Relaxed structures from a DFT study of these cases, among others:
- a bilayer of H-WSTe (S-W-Te from the bottom) on H-WSTe (Te-W-S from the bottom) in AbA BaB stacking; sites lettered from the bottom, anions in capitals
- a bilayer of H-WSTe (S-W-Te from the bottom) on H-WSTe (Te-W-S from the bottom) in AbA CbC stacking; sites lettered from the bottom, anions in capitals
- a bilayer of H-WSTe (S-W-Te from the bottom) on H-WSTe (Te-W-S from the bottom) midway between AbA BaB and AbA CbC stacking; sites lettered from the bottom, anions in capitals
- a bilayer of H-WSTe (S-W-Te from the bottom) on H-WSTe (Te-W-S from the bottom) in AbA AcA stacking; sites lettered from the bottom, anions in capitals
- a bilayer of H-WSTe (S-W-Te from the bottom) on H-WSTe (Te-W-S from the bottom) sliding from AbA BaB to AbA CbC stacking; sites lettered from the bottom, anions in capitals
- a bilayer of H-WSTe (S-W-Te from the bottom) on H-WSTe (Te-W-S from the bottom) with its upper layer shifted 1/6 of the cell's long diagonal from AbA AcA stacking; sites lettered from the bottom, anions in capitals
- a bilayer of H-WSTe (S-W-Te from the bottom) on H-WSTe (Te-W-S from the bottom) with its upper layer shifted 5/12 of the cell's long diagonal from AbA AcA stacking; sites lettered from the bottom, anions in capitals
- a bilayer of H-WSTe (S-W-Te from the bottom) on H-WSTe (Te-W-S from the bottom) with its upper layer shifted 7/12 of the cell's long diagonal from AbA AcA stacking; sites lettered from the bottom, anions in capitals

They can include metastable forms, forms that only their symmetry keeps from distorting, and reference structures, such as a clean host or a free molecule. Many lattices were held, and may come from another functional.

A free-standing sheet (2 S, 2 Te and 2 W atoms), relaxed in r2SCAN+rVV10:
6
Lattice="2.9011 -1.675 0 2.9011 1.675 0 0 0 24" pbc="T T F"
Te 0 0 6.799
W 1.934 0 8.694
S 0 0 10.171
S 0 0 13.829
W 3.868 0 15.306
Te 0 0 17.201

A free-standing sheet (2 S, 2 Te and 2 W atoms), relaxed in r2SCAN+rVV10 with the layers' lateral shift held:
6
Lattice="2.9011 -1.675 0 2.9011 1.675 0 0 0 24" pbc="T T F"
Te 0.003 0 6.927
W 1.934 0 8.821
S 5.799 0 10.299
S 0.97 0 13.701
W 4.835 0 15.179
Te 0.964 0 17.073

A free-standing sheet (2 S, 2 Te and 2 W atoms), relaxed in r2SCAN+rVV10:
6
Lattice="2.9011 -1.675 0 2.9011 1.675 0 0 0 24" pbc="T T F"
Te 0 0 7.081
W 1.934 0 8.976
S 0 0 10.453
S 1.934 0 13.547
W 0 0 15.024
Te 1.934 0 16.919

A free-standing sheet (2 S, 2 Te and 2 W atoms), relaxed in r2SCAN+rVV10 with the layers' lateral shift held:
6
Lattice="2.9011 -1.675 0 2.9011 1.675 0 0 0 24" pbc="T T F"
Te 5.801 0 7.06
W 1.934 0 8.954
S 0.001 0 10.432
S 2.416 0 13.568
W 0.483 0 15.046
Te 2.419 0 16.94

A free-standing sheet (2 S, 2 Te and 2 W atoms), relaxed in r2SCAN+rVV10 with the layers' lateral shift held:
6
Lattice="2.9011 -1.675 0 2.9011 1.675 0 0 0 24" pbc="T T F"
Te 0 0 7.047
W 1.935 0 8.942
S 0 0 10.419
S 2.901 0 13.581
W 0.967 0 15.058
Te 2.901 0 16.953

A free-standing sheet (2 S, 2 Te and 2 W atoms), relaxed in r2SCAN+rVV10 with the layers' lateral shift held:
6
Lattice="2.9011 -1.675 0 2.9011 1.675 0 0 0 24" pbc="T T F"
Te 0.001 0 7.079
W 1.934 0 8.974
S 5.801 0 10.45
S 3.386 0 13.55
W 1.45 0 15.026
Te 3.384 0 16.921

A free-standing sheet (2 S, 2 Te and 2 W atoms), relaxed in r2SCAN+rVV10:
6
Lattice="2.9011 -1.675 0 2.9011 1.675 0 0 0 24" pbc="T T F"
Te 0 0 7.116
W 1.934 0 9.012
S 0 0 10.488
S 3.868 0 13.512
W 1.934 0 14.988
Te 3.868 0 16.884

A free-standing sheet (2 S, 2 Te and 2 W atoms), relaxed in r2SCAN+rVV10 with the layers' lateral shift held:
6
Lattice="2.9011 -1.675 0 2.9011 1.675 0 0 0 24" pbc="T T F"
Te 5.799 0 6.927
W 1.934 0 8.822
S 0.003 0 10.299
S 4.832 0 13.701
W 2.901 0 15.178
Te 4.838 0 17.073

A free-standing sheet (2 S, 2 Te and 2 W atoms), relaxed in rev-vdW-DF2:
6
Lattice="2.8981 -1.6732 0 2.8981 1.6732 0 0 0 25" pbc="T T F"
Te 0 0 7.308
W 1.932 0 9.222
S 0 0 10.712
S 0 0 14.288
W 3.864 0 15.778
Te 0 0 17.692

A free-standing sheet (2 S, 2 Te and 2 W atoms), relaxed in rev-vdW-DF2 with the layers' lateral shift held:
6
Lattice="2.8981 -1.6732 0 2.8981 1.6732 0 0 0 25" pbc="T T F"
Te 0.003 0 7.43
W 1.932 0 9.344
S 5.793 0 10.834
S 0.969 0 14.166
W 4.83 0 15.656
Te 0.963 0 17.57

A free-standing sheet (2 S, 2 Te and 2 W atoms), relaxed in rev-vdW-DF2:
6
Lattice="2.8981 -1.6732 0 2.8981 1.6732 0 0 0 25" pbc="T T F"
Te 0 0 7.582
W 1.932 0 9.495
S 0 0 10.986
S 1.932 0 14.014
W 0 0 15.505
Te 1.932 0 17.418

A free-standing sheet (2 S, 2 Te and 2 W atoms), relaxed in rev-vdW-DF2 with the layers' lateral shift held:
6
Lattice="2.8981 -1.6732 0 2.8981 1.6732 0 0 0 25" pbc="T T F"
Te 5.795 0 7.561
W 1.933 0 9.475
S 0.001 0 10.966
S 2.414 0 14.034
W 0.483 0 15.525
Te 2.417 0 17.439

A free-standing sheet (2 S, 2 Te and 2 W atoms), relaxed in rev-vdW-DF2 with the layers' lateral shift held:
6
Lattice="2.8981 -1.6732 0 2.8981 1.6732 0 0 0 25" pbc="T T F"
Te 0 0 7.554
W 1.933 0 9.468
S 0 0 10.958
S 2.898 0 14.042
W 0.965 0 15.532
Te 2.899 0 17.446

A free-standing sheet (2 S, 2 Te and 2 W atoms), relaxed in rev-vdW-DF2 with the layers' lateral shift held:
6
Lattice="2.8981 -1.6732 0 2.8981 1.6732 0 0 0 25" pbc="T T F"
Te 0.001 0 7.591
W 1.932 0 9.505
S 5.795 0 10.994
S 3.383 0 14.006
W 1.449 0 15.495
Te 3.38 0 17.409

A free-standing sheet (2 S, 2 Te and 2 W atoms), relaxed in rev-vdW-DF2:
6
Lattice="2.8981 -1.6732 0 2.8981 1.6732 0 0 0 25" pbc="T T F"
Te 0 0 7.633
W 1.932 0 9.547
S 0 0 11.036
S 3.864 0 13.964
W 1.932 0 15.453
Te 3.864 0 17.367

A free-standing sheet (2 S, 2 Te and 2 W atoms), relaxed in rev-vdW-DF2 with the layers' lateral shift held:
6
Lattice="2.8981 -1.6732 0 2.8981 1.6732 0 0 0 25" pbc="T T F"
Te 5.793 0 7.432
W 1.932 0 9.346
S 0.003 0 10.836
S 4.827 0 14.164
W 2.898 0 15.654
Te 4.833 0 17.568

A free-standing sheet (2 S, 2 Te and 2 W atoms), relaxed in optB86b-vdW:
6
Lattice="2.8955 -1.6717 0 2.8955 1.6717 0 0 0 25" pbc="T T F"
Te 0 0 7.302
W 1.93 0 9.217
S 0 0 10.708
S 0 0 14.292
W 3.861 0 15.783
Te 0 0 17.698

A free-standing sheet (2 S, 2 Te and 2 W atoms), relaxed in optB86b-vdW with the layers' lateral shift held:
6
Lattice="2.8955 -1.6717 0 2.8955 1.6717 0 0 0 25" pbc="T T F"
Te 0.003 0 7.423
W 1.93 0 9.338
S 5.788 0 10.829
S 0.968 0 14.171
W 4.826 0 15.662
Te 0.962 0 17.577

A free-standing sheet (2 S, 2 Te and 2 W atoms), relaxed in optB86b-vdW:
6
Lattice="2.8955 -1.6717 0 2.8955 1.6717 0 0 0 25" pbc="T T F"
Te 0 0 7.571
W 1.93 0 9.486
S 0 0 10.978
S 1.93 0 14.022
W 0 0 15.514
Te 1.93 0 17.429

A free-standing sheet (2 S, 2 Te and 2 W atoms), relaxed in optB86b-vdW with the layers' lateral shift held:
6
Lattice="2.8955 -1.6717 0 2.8955 1.6717 0 0 0 25" pbc="T T F"
Te 5.79 0 7.552
W 1.931 0 9.466
S 0.001 0 10.958
S 2.412 0 14.042
W 0.482 0 15.534
Te 2.414 0 17.448

A free-standing sheet (2 S, 2 Te and 2 W atoms), relaxed in optB86b-vdW with the layers' lateral shift held:
6
Lattice="2.8955 -1.6717 0 2.8955 1.6717 0 0 0 25" pbc="T T F"
Te 0 0 7.542
W 1.931 0 9.457
S 0 0 10.948
S 2.896 0 14.052
W 0.965 0 15.543
Te 2.896 0 17.458

A free-standing sheet (2 S, 2 Te and 2 W atoms), relaxed in optB86b-vdW with the layers' lateral shift held:
6
Lattice="2.8955 -1.6717 0 2.8955 1.6717 0 0 0 25" pbc="T T F"
Te 0.001 0 7.577
W 1.931 0 9.492
S 5.79 0 10.983
S 3.38 0 14.017
W 1.447 0 15.508
Te 3.377 0 17.423

A free-standing sheet (2 S, 2 Te and 2 W atoms), relaxed in optB86b-vdW:
6
Lattice="2.8955 -1.6717 0 2.8955 1.6717 0 0 0 25" pbc="T T F"
Te 0 0 7.618
W 1.93 0 9.533
S 0 0 11.023
S 3.861 0 13.977
W 1.93 0 15.467
Te 3.861 0 17.382

A free-standing sheet (2 S, 2 Te and 2 W atoms), relaxed in optB86b-vdW with the layers' lateral shift held:
6
Lattice="2.8955 -1.6717 0 2.8955 1.6717 0 0 0 25" pbc="T T F"
Te 5.788 0 7.424
W 1.93 0 9.339
S 0.003 0 10.83
S 4.823 0 14.17
W 2.896 0 15.661
Te 4.829 0 17.576

A free-standing sheet (2 S, 2 Te and 2 W atoms), relaxed in LDA:
6
Lattice="2.8576 -1.6499 0 2.8576 1.6499 0 0 0 24" pbc="T T F"
Te 0 0 6.844
W 1.905 0 8.745
S 0 0 10.22
S 0 0 13.78
W 3.81 0 15.255
Te 0 0 17.156

A free-standing sheet (2 S, 2 Te and 2 W atoms), relaxed in LDA with the layers' lateral shift held:
6
Lattice="2.8576 -1.6499 0 2.8576 1.6499 0 0 0 24" pbc="T T F"
Te 0.003 0 6.981
W 1.905 0 8.881
S 5.713 0 10.356
S 0.955 0 13.644
W 4.763 0 15.119
Te 0.95 0 17.019

A free-standing sheet (2 S, 2 Te and 2 W atoms), relaxed in LDA:
6
Lattice="2.8576 -1.6499 0 2.8576 1.6499 0 0 0 24" pbc="T T F"
Te 0 0 7.157
W 1.905 0 9.057
S 0 0 10.534
S 1.905 0 13.466
W 0 0 14.943
Te 1.905 0 16.843

A free-standing sheet (2 S, 2 Te and 2 W atoms), relaxed in LDA with the layers' lateral shift held:
6
Lattice="2.8576 -1.6499 0 2.8576 1.6499 0 0 0 24" pbc="T T F"
Te 5.714 0 7.135
W 1.906 0 9.035
S 0.001 0 10.511
S 2.38 0 13.489
W 0.476 0 14.965
Te 2.383 0 16.865

A free-standing sheet (2 S, 2 Te and 2 W atoms), relaxed in LDA with the layers' lateral shift held:
6
Lattice="2.8576 -1.6499 0 2.8576 1.6499 0 0 0 24" pbc="T T F"
Te 5.715 0 7.124
W 1.906 0 9.025
S 0 0 10.501
S 2.857 0 13.499
W 0.952 0 14.975
Te 2.858 0 16.876

A free-standing sheet (2 S, 2 Te and 2 W atoms), relaxed in LDA with the layers' lateral shift held:
6
Lattice="2.8576 -1.6499 0 2.8576 1.6499 0 0 0 24" pbc="T T F"
Te 0.001 0 7.173
W 1.905 0 9.074
S 5.714 0 10.548
S 3.335 0 13.452
W 1.428 0 14.926
Te 3.333 0 16.827

A free-standing sheet (2 S, 2 Te and 2 W atoms), relaxed in LDA:
6
Lattice="2.8576 -1.6499 0 2.8576 1.6499 0 0 0 24" pbc="T T F"
Te 0 0 7.229
W 1.905 0 9.131
S 0 0 10.605
S 3.81 0 13.395
W 1.905 0 14.869
Te 3.81 0 16.771

A free-standing sheet (2 S, 2 Te and 2 W atoms), relaxed in LDA with the layers' lateral shift held:
6
Lattice="2.8576 -1.6499 0 2.8576 1.6499 0 0 0 24" pbc="T T F"
Te 5.713 0 6.977
W 1.905 0 8.878
S 0.002 0 10.352
S 4.761 0 13.648
W 2.857 0 15.122
Te 4.765 0 17.023

A free-standing sheet (2 S, 2 Te and 2 W atoms), relaxed in r2SCAN+rVV10 with the layers' lateral shift held:
6
Lattice="2.9011 -1.675 0 2.9011 1.675 0 0 0 24" pbc="T T F"
Te 2.901 1.671 7.002
W 1.934 0 8.897
S 2.901 -1.671 10.374
S 2.901 0.415 13.626
W 0.967 0.419 15.103
Te 2.901 0.423 16.998
